low-density a-SiO2, one HCl molecule / r²SCAN+rVV10 (remark: not checked against measurements; the glass is a bond-switching model; in some cells the top is approximate, as no saddle converged) / barrier to permeation (highest point of the easiest path through the glass, relative to the free gas, median over 5 cells) -0.09 eV / barrier to permeation with zero-point energy (highest point of the easiest path through the glass, relative to the free gas, median over 5 cells) -0.03 eV / barrier to diffusion (highest point of the easiest path through the glass, relative to the lowest site, median over 5 cells) 0.33 eV / barrier to diffusion with zero-point energy (highest point of the easiest path through the glass, relative to the lowest site, median over 5 cells) 0.35 eV